Calculated properties

We ran r2SCAN+rVV10 on the reaction Si-C + HBr → Si-Br + H-C of one molecule with one Si-C bond in SiCO glass without hydrogen (carbon content 9 at.%, represented by Si42C10O64) (at one 1.97 Å bond picked for a low transition state, with the attacked Si bonded to 2 O and 2 C, and the leaving C to 4 Si at angles of 84°, 104° and 129° to the bond, in the product) (remark: the glass is a bond-switching model) and found that its q_Bader(attacked Si) is 2.93 e, its Bader charge on the leaving C atom is -2.17 e, its Bader charge q of the Br from the incoming molecule is -0.61 e and its Bader effective charge of the H atom that undergoes transfer is 0.06 e.
When a surface O atom (bonded to Si, and to Si of the adsorbate; 0.1 Å above the adsorbate-free surface's top heavy atom) beside the adsorbed product of the step O-SiH(NMe2)2* + NH3 → O-SiH(NH2)(NMe2)* + HNMe2 (earlier: SiH(NMe2)3 binds at O-H and loses NMe2 as HNMe2) on silanol-terminated SiO2 (α-cristobalite, (101) face) with 4.9 single ≡Si–OH sites per nm² (adsorbed at an areal density of 0.61/nm²) is calculated with r2SCAN ΔSCF on r2SCAN+rVV10 geometries (remark: its lab check passed, but had no case like this; the product may have lower forms), the BE(O 1s) relative to E_vac of the surface prior to adsorption (single-line experimental calibration) is 537.96 eV, the O 1s BE shift from the substrate signal is -0.01 eV, the O 1s initial-state shift vs. the substrate line is -0.06 eV and the O 1s XPS shift due to final-state effects, measured from the substrate's own peak is 0.05 eV.
When an S atom (bonded to 4 Ta of the surface) of reacted H2S (split into S (on Ta) and 2 × H (on Ta)) on pristine Ta(110) (adsorbed at an areal density of 0.81/nm²) is calculated with r2SCAN on r2SCAN+rVV10 geometries (remark: other products may be lower), the ground-state Bader charge of S is -1.07 e, the atoms-in-molecules (AIM) charge on S with the core vacancy present and its charge counted is -0.76 e and the adsorbate's uptake of Bader electrons in response to core ionisation (overstates the charge transfer) is 0.69.
We ran ωB97X-D3(BJ) on the reactant-side complex (gas-phase protolysis, BCl3 + CH3CH2OH → BCl2OCH2CH3 + HCl) (multiplicity: singlet) and found that its entropy with respect to the infinitely separated reactants (298 K, 1 bar) is -158.7 J/(mol K) and its Hirshfeld charge of the first reactant fragment is -0.38 e.
When phosphorus substituting for hafnium in baddeleyite-type hafnium oxide (charge state +1, P relaxed off-center) is calculated with r2SCAN + T-matrix (remark: not checked against measurements; the defect's scattering is probably a little low; a charged defect's resonance can depend on the cell's size; the host's anharmonic force constants fit less well than usual), the lowest resonance frequency of phonon scattering from scattering phase shifts, sharp and broad resonances alike is 2.2 THz.
When an O atom (neighbours Ga at 1.92 Å (which has 5 O), In at 2.10 Å (5 O), In at 2.15 Å (6 O); 2.5 Å from the defect) at an O vacancy holding one H (charge -1; as H on metal; the missing O was bonded to 2 In and 1 Ga; nearest metals In at 2.0 Å, Ga at 2.2 Å, In at 2.3 Å, In at 3.4 Å and Ga at 3.6 Å) in amorphous phase of In-Ga-Zn-O with 3:1:1 cation stoichiometry is calculated with HSE06 on r2SCAN geometries (remark: such values missed their lab check; a learned potential made the glass; metals trap two of the electrons, and in HSE06 such forms are almost never as stable as charge +1), the ¹⁷O quadrupolar coupling constant C_Q is 4.04 MHz and the η (EFG) is 0.18.
When a free-standing β-Ga2O3 (-201) slab (C2/m phase) with 6 cation layers (indexed on a 12.2 × 3.0 × 5.8 Å cell, 2×1 supercell, 1 O per face each replaced by 2 Cl, per 45 Å² cell) is calculated with one-shot HSE06 on r2SCAN+rVV10 orbitals and geometries (remark: this method missed its lab check; the k-mesh can miss a band edge), the IE from the bulk valence band edge (two-face mean) is 9.79 eV.
We ran detailed balance with unit sticking on RPBE//rev-vdW-DF2 on AlH2Cl adsorbed on the Al/Ru termination of RuAl(110) (remark: the same calculation in rev-vdW-DF2 missed its lab check on binding energies) and found that its log₁₀ of the desorption rate coefficient in s⁻¹ at 200 °C is -18.0, its log₁₀ of the desorption rate coefficient in s⁻¹ at 300 °C is -12.1 and its log₁₀ of the desorption rate coefficient in s⁻¹ at 400 °C is -7.9.
We ran HISS on N_O near the Al2O3/Al0.25Ga0.75N(0001) interface (N-face (000-1) Al0.25Ga0.75N/a-Al2O3 interface 2, site 1.1 Å into the Al2O3, bonded to 3 Al) (remark: one site in one model; the same calculation in HSE06 missed its lab check) and found that its Hubbard U of the defect level, U_eff, with q = 0 as the middle charge state is 1.39 eV.
We ran r²SCAN on a pair of substitutional silicon (replacing ruthenium) and interstitial nitrogen atoms in hexagonal ruthenium (#194) (96-atom host supercell, defects separated by 1.70 Å, no host atom adjacent to both, 4 ruthenium atoms next to the nitrogen) and found that its relaxation volume change ΔV_rel on pairing is 0.0 Å3, its greatest distance moved by a host atom is 0.14 Å, its Bader charge on Si is 1.31 e, its nearest Si–Ru separation is 2.35 Å, its Si off-site displacement is 0.53 Å and its Bader charge on N is -1.43 e.
We ran TASK on r2SCAN geometries on Nb-doped β-Ga2O3 (C2/m, 1.67% of Ga sites substituted, 6.3×10²⁰ cm⁻³) (r2SCAN cell dimensions of the dopant-free crystal, periodic neutral dopants on 6-coordinate sites with O ligands, local point group m, spin-orbit effects excluded) (remark: not checked against measurements; dopant states pin the Fermi level, so the carrier count is an estimate) and found that its band centre of the lowest spin-majority Nb d band within the conduction band, measured from the valence band maximum is 4.61 eV, its minimum energy of the lowest spin-majority Nb d level in the CB, measured from the valence band maximum is 4.59 eV, its maximum energy of the lowest majority-spin Nb d-like conduction-band resonance above E_VBM is 4.62 eV, its electron filling of the lowest-lying majority-spin niobium d level within the conduction band is 46 % and its localization on Nb of the lowest majority-spin Nb d level in the CB is 76 %.
We ran r2SCAN molecular dynamics on the recoil ejection of Al from the surface of initially clean Al(111) surface with H at a coverage of 29.0 × 10¹⁴ cm⁻² (kick along the outward normal to the Al atom, which has 6 Al-H and 1 Al-Al bonds to the surface and lies 1.93 Å below the highest atom, 0.83 nm² cell at 0 K, one trajectory after a recoil of 6.317 eV, the departing fragment being the kicked atoms with any ligands that hung on them, less any that have broken away) and found that its restoring (binding) force on the ejecting fragment at 87.12 fs is 0.24 eV/Å, its restoring (binding) force on the ejecting fragment at 118.08 fs is 0.15 eV/Å and its restoring (binding) force on the ejecting fragment at 161.26 fs is 0.06 eV/Å.